DFT results

Within DFT-HSE06, the (001) surface of Hf3N4 (space group C2/m) (10.8 Å film) is found to have a surface energy of 1.4 J/m².